OsNbLi2S6 (space group No. 146) by LDA => formation energy -0.78 eV/atom
Hf3N2S3 (space group P-62m) by PET-OMAD-S (machine-learned potential) => formation energy -0.78 eV/atom